Calculated properties

Formula	Space group	System	Theory	Remark	Result
A-type La2O3	-	(V_{O}–Zr_{La}) defect complex, charge 0, spin 1/2, on the O site with 4 La at a mean 2.39 Å, about Cs symmetry, nucleus: Zr with 4 O at 2.06 to 2.24 Å, part of the defect and with the most spin	r2SCAN on HSE06 geometries	hardly checked against measurements for such a metal; this charge is never the stable one; the isotropic part lacks core polarization; in a test radical the isotropic part was over 25% off the all-electron value	axial ⁹¹Zr hyperfine coupling b (A∥ = a + 2b) -3.87 MHz
hydroxylated anatase TiO2 (001) facet with 4.7 singly coordinated OH groups per nm²	-	surface Ti atom (bonded to 5 O, and to N of the adsorbate; 1.6 Å below the adsorbate-free surface's top heavy atom) beside intact adsorbed aniline, at a coverage of 0.78/nm²	r2SCAN ΔSCF on r2SCAN+rVV10 geometries	the real surface's full reconstruction is left out; less sure, as electrons probably drifted into a level that the hole pulls down; less sure for a transition metal in a compound	core-level Ti 2p3/2 binding-energy shift (relative to the substrate's own line) -0.25 eV; final-state (screening) part of the Ti 2p3/2 shift (relative to the substrate's own line) -0.01 eV
glassy InGaZnO4	-	Zn atom (neighbours O at 1.94, 2.01 and 2.03 Å; H at 1.77 Å; nearest metal Zn at 3.10 Å; 1.77 Å from the defect) at an O vacancy holding one H (charge 0; as H on metal; the missing O was bonded to 1 Ga and 3 Zn; nearest metals Zn at 1.7 Å, Zn at 1.9 Å, Ga at 2.1 Å, Zn at 2.2 Å and In at 3.4 Å)	LAK on r2SCAN geometries	not checked against measurements; a learned potential made the glass; it may ionize in a larger cell; the isotropic part lacks core polarization; this form is never the stable one in HSE06	isotropic ⁶⁷Zn hyperfine coupling 24.6 MHz; principal ⁶⁷Zn hyperfine value (smallest in size) 21.4 MHz; principal ⁶⁷Zn hyperfine value (middle in size) 22.4 MHz; principal ⁶⁷Zn hyperfine value (largest in size) 30.2 MHz
HCOOH* → COOH* + H* over Mo(110) carrying 1.1 PhMe/nm²	-	lateral cell area: 1.75 nm²	RPBE//rev-vdW-DF2	the barrier may be too high, as the path starts above the reactants' lowest state	activation barrier from the adsorbed reactant 0.22 eV; reverse activation barrier from the separately adsorbed products 0.74 eV
bixbyite In2O3	Ia-3	N on O's site next to a vacancy of In, charge +1, spin 1/2, on the In site with 6 O at a mean 2.19 Å, about C1 symmetry, nucleus: O with 1 N at 1.36 Å and 2 In at 2.30 to 2.33 Å, 1.36 Å from the atom with the most spin, mean of 2 alike	r2SCAN on HSE06 geometries	this charge is never the stable one; in a test radical the isotropic part was over 25% off the all-electron value	isotropic ¹⁷O hyperfine coupling a -23.4 MHz; axial ¹⁷O hyperfine coupling b (A∥ = a + 2b) -21.2 MHz
Mo3Si	No. 223	Cd_{Si}	RPBE on r2SCAN geometries	not checked against measurements	solution energy (against bulk Cd and bulk Si) 2.72 eV
4H-SiC	No. 186	(Mg_{Si}–Mg_{Si}) defect complex, one Si(h) and one Si(k) site, total magnetic moment 5 μB in charge state +1 and 4 μB in charge state 0, metastable configuration for charge 0	DD-r2SCAN	the spin is unsure; such values missed their lab check	vertical emission energy if radiative (electron capture at charge +1) 2.79 eV; vertical photoionization energy (electron release from charge 0) 3.37 eV; vertical emission energy if radiative (hole capture at charge 0) 0.13 eV; vertical photoionization energy (hole release from charge +1) 0.71 eV
Cu6Sn5	C2/c	η′-phase structure, axes b < c < a, β = 98°, in shear on (110) along [1-10], other stresses relaxed	r²SCAN	-	distance between the Cu-Sn neighbours that the load stretches most (at 17.5% shear strain) 3.383 Å; distance between the Cu-Sn neighbours that the load stretches most (at 19.2% shear strain) 3.489 Å; distance between the Cu-Sn neighbours that the load stretches most (at 21% shear strain) 3.605 Å
a-SiO2 with 4.1 surface OH sites per nm²	-	band of the Si-O stretch of O bonded to Ru and Si (mixed with the Si-O stretch of OH bonded to Si; the lower in wavenumber of 2 such; one mode per cell) at the reacting site after the step O-H* + O-Ru(C5H5)* → (O)2Ru* + CpH (earlier: RuCp2 binds at O-H and loses Cp as CpH), A_cell = 1.5 nm²	PBEsol	not checked against measurements; one small patch, and a learned potential made the glass; the product may have lower forms	infrared intensity (per cell, field normal to the surface) 25 km/mol
TaSi2	No. 180	unsupported nanowire of diameter 1 nm with its axis along [0001], made, 36-atom Ta12Si24 repeat unit, axial transport at 300 K	PBEsol + non-self-consistent spin-orbit coupling on rescaled r2SCAN geometries	not checked against measurements; partly reconstructed from the ideal cut	ballistic conductance 1.91 G₀; ballistic conductance per cross-sectional area 0.187 ×10¹⁵ S/m²; ratio to the bulk's ballistic conductance per area 0.556; ratio to the bulk's conductivity (at the same constant relaxation time) 0.167
zinc-blende SiGe	F-43m	Zn on Si's site, an ordered alloy, charge -1, spin 1/2, about Cs symmetry, nucleus: Ge with 3 Si at 2.38 to 2.41 Å and 1 Zn at 2.39 Å, 3.93 Å from the atom with the most spin, mean of 2 alike	r2SCAN on HSE06 geometries	probably depends on the cell's size; the isotropic part lacks core polarization	isotropic ⁷³Ge hyperfine coupling a -4.42 MHz; axial ⁷³Ge hyperfine coupling b (A∥ = a + 2b) -1.60 MHz
glassy Ga2O3	-	Ga atom (bonded to 5 O; 2.43 Å from the defect) at an O vacancy holding one H (charge +1; as H on metal; the missing O was bonded to 3 Ga; nearest metals Ga at 1.8 Å, Ga at 2.1 Å, Ga at 2.4 Å, Ga at 3.2 Å and Ga at 3.5 Å)	LAK on r2SCAN geometries	such values missed their lab check; a learned potential made the glass	quadrupole coupling C_Q of ⁷¹Ga 18.3 MHz